Simulation summary

| Crystal | Case | Functional | Remark | Result |
|---|---|---|---|---|
| hydrogen-occupied oxygen vacancy (one H) in a-In-Sn-Zn-O, metal atomic ratio In:Sn:Zn = 3:1:2 | mean over sites | HISS + transition-state theory with r2SCAN prefactors | a learned potential made the glass; not checked against measurements; only 6 of 12 sites gave a value; in r2SCAN it would probably ionise first at some sites | log10 of the lowest-barrier hop's rate per second (charge +1, H moves among the metals, at 100 °C) -5.6; log10 of the lowest-barrier hop's rate per second (charge +1, H moves among the metals, at 250 °C) -0.2; log10 of the lowest-barrier hop's rate per second (charge +1, H moves among the metals, at 400 °C) 2.7 |
| gaseous RuO2(OH)2 | name: dihydroxodioxoruthenium | binary-encounter-Bethe (BEB) theory on G0W0 levels//ωB97X-D3(BJ) | not checked against measurements | electron-impact ionization rate coefficient (Maxwellian electrons, kT = 2 eV) 1.4e-16 m³/s; electron-impact ionization rate coefficient (Maxwellian electrons, kT = 3 eV) 1.4e-15 m³/s; electron-impact ionization rate coefficient (Maxwellian electrons, kT = 5 eV) 1.1e-14 m³/s; electron-impact ionization rate coefficient (Maxwellian electrons, kT = 10 eV) 6.7e-14 m³/s |
| Ga2O3 in the amorphous state | O atom (bonded to 3 Ga; 1.54 Å from the defect) at interstitial H (charge +1; as a hydroxyl; nearest metals Ga at 2.3 Å, Ga at 2.4 Å, Ga at 2.4 Å, Ga at 2.5 Å and Ga at 2.9 Å) | HSE06 on r2SCAN geometries | such values missed their lab check; a learned potential made the glass | quadrupole coupling C_Q of ¹⁷O 3.51 MHz |
| reactant-side complex in the gas-phase protolytic ligand exchange HfI4 + CH3CH(CH3)OH → Hf(CH3CH(CH3)O)I3 + HI | singlet | ωB97X-D3(BJ) | - | entropy at 298 K and 1 bar relative to the separated reactants -165.5 J/(mol K); total Hirshfeld charge on the first reactant's atoms -0.22 e |
| Ge–O scission by HF(aq) + H3O⁺(aq) in the Ge(OH)F2-OSiH3 cluster representing the oxide of SiGe | 3 further explicit waters, etchant at 1 mol/L, its parts already together, an alternative to the lowest path found, associative path | PBE0-D3(BJ)/SMD//B3LYP-D4 | this method missed its lab check; rough, as a constrained structure stands in for a saddle | Gibbs energy barrier at 25 °C (largest rise from the reactants or any minimum reached first) 38.6 kJ/mol |
| m-ZrO2(001) with a bridging OH density of 7.5 nm⁻² | etch step *Zr + *OH + HCl(g) + H2O(g) → *Zr-Cl + H2O(g) + H2O(g) (HCl turning OH into H2O, with H2O as the proton's relay), 1.07 nm² cell | rev-vdW-DF2//r2SCAN+rVV10 | not checked against measurements; a better way to the gas may need less | desorption energy of both gaseous products 1.74 eV |
| SiHCl3 adsorbed on the Co/Si-terminated (100) surface of CoSi precovered with 3.2 Me-amd per nm² | 1.56 nm² cell, Me-amd: N,N'-dimethylacetamidinate | r2SCAN+rVV10//rev-vdW-DF2 | the same calculation in rev-vdW-DF2 missed its lab check on clean surfaces; the layer has a lower arrangement that the search missed; the slab's lower magnetic state isn't used | adsorption energy (negative if bound) -0.59 eV |
| amorphous In-Zn-O with In:Zn = 1:3 | O atom (bonded to 3 In and 1 Zn; 3.53 Å from the defect) at an O vacancy holding two H (charge +2; as one H on metal and a hydroxyl; the missing O was bonded to 3 In and 1 Zn; nearest metals Zn at 1.7 Å, In at 2.0 Å, In at 2.6 Å, In at 3.0 Å and In at 3.6 Å) | DFT-r2SCAN | such values missed their lab check; a learned potential made the glass | quadrupole coupling C_Q of ¹⁷O -1.70 MHz; field-gradient asymmetry η 0.16 |
| unsupported 6-cation-layer Hf0.5Zr0.5O2 (001) slab cleaved from the monoclinic P21/c phase | Hf and Zr in alternate planes, 2×1 cell, bare, doped with 1 La for Hf and 1 F for O per 53 Å² cell, dopants in the middle layers | r2SCAN on r2SCAN+rVV10 geometries | not checked against measurements; its sign can depend on which middle layer the dopants took | change on doping in the vacuum-level step (face with the higher vacuum level before doping minus face with the lower vacuum level before doping) -0.04 eV |
| gas-phase reaction Ru(acac)2(CO) + cyclo[NHSiH2NHSiH2] → RuH(cyclo[NSiH2NHSiH2])(acac)2(CO) | second reactant: a molecular model of a silazane ring of two Si; surface modeled: silicon nitride; acac: acetylacetonate | transition-state theory with Eckart tunneling on PBE0-D3(BJ)//ωB97X-D3(BJ) | not checked against measurements; the pair has a much lower bound form, so the molecule may stay on the site instead; a structure keeps a stray imaginary mode | log10 of the rate constant in cm³ molecule⁻¹ s⁻¹ (100 °C, high-pressure limit) -42.2; log10 of the rate constant in cm³ molecule⁻¹ s⁻¹ (200 °C, high-pressure limit) -36.6; log10 of the rate constant in cm³ molecule⁻¹ s⁻¹ (300 °C, high-pressure limit) -32.9; log10 of the rate constant in cm³ molecule⁻¹ s⁻¹ (400 °C, high-pressure limit) -30.2 |
| amorphous Ga-Zn-O with Ga:Zn = 5:1 | Ga atom (bonded to 4 O at 1.80 to 1.88 Å), defect-free, quenched sample 6 | DFT-r2SCAN | such values missed their lab check; a learned potential made the glass | quadrupole coupling C_Q of ⁷¹Ga -11.7 MHz; field-gradient asymmetry η 0.73 |
| cleavage of Ni(CH2CHCH2)2* into Ni(CH2CHCH2)(CH2CHCH)* + H* on a NiSi2(111) slab terminated by Si and pre-covered by 2.6 N(CH3)2 per nm² | 1.15 nm² cell | harmonic transition-state theory on r2SCAN+rVV10//rev-vdW-DF2 | the same calculation in rev-vdW-DF2 missed its lab check on clean surfaces' barriers; may be too fast, as any rise to the separated fragments isn't counted | log10 of the forward rate constant in s⁻¹ (200 °C) 1.8; log10 of the forward rate constant in s⁻¹ (300 °C) 3.7; log10 of the forward rate constant in s⁻¹ (400 °C) 5.1; log10 of the reaction probability per collision from the gas (300 °C, if the layer doesn't block it) 0.0 |